Calculated properties

Compound, Space group, Functional, Bulk modulus [GPa]
ZrTiIr6, P4/mmm, DFT-PBEsol, 310
Ca₃AgSn₂, "P4/mmm, No. 123", SevenNet-l3i5 (machine-learned potential), 37
FeCo5Ge2, I4/mmm, DFT-PBEsol, 214
Y₂ZnAl₃, "P6₃/mmc, No. 194", DFT-PBEsol, 80
Rb4HgSb2, R-3m, PET-OMAD-S+D3(BJ) (machine-learned potential), 15
InGa₂PBi₂, "P3m1, No. 156", DFT-PBEsol, 45
CoAuAgIn₂, "P3m1, No. 156", DFT-PBEsol, 104
Ga₄Pb, "I4/m, No. 87", PET-OMat-S (machine-learned potential), 45
YSc₂InN₄, "I4̄m2, No. 119", MACE-MPA-0 (machine-learned potential), 182
Pt₂PdB, "Imma, No. 74", PET-MAD-S 1.6 (machine-learned potential), 169
IrRuGe₄, "P4/mmm, No. 123", DFT-PBEsol, 150
BaSrAsI, "R3m, No. 160", HISS, 27
K3Sc3Te5Se, Cm, DFT-HSE06, 33
ScLiZnAl, "F4̄3m, No. 216", DFT-HSE06, 70
CsCdCuSe₂, "Cmme, No. 67", DFT-PBEsol, 20
Sn4PbSeTe4, Cm, DFT-PBEsol, 46
TaSiSb, "P4/nmm, No. 129", DFT-PBEsol, 151
Al₈P₃As₄Sb, "Pm, No. 6", DFT-PBEsol, 74
Sc₂Ti₂SiGe, "Imma, No. 74", PET-OMat-S (machine-learned potential), 95
Nb₃Cu, "Pm3̄n, No. 223", DFT-PBEsol, 184
InAl3AsSb3, Cm, DFT-PBEsol, 54
KNaZnTe2, I-4m2, DFT-PBEsol, 21
Ag₂InScSe₃S, "P1, No. 1", DFT-PBEsol, 54
Cs2HgClBr3, Immm, DFT (LDA), 23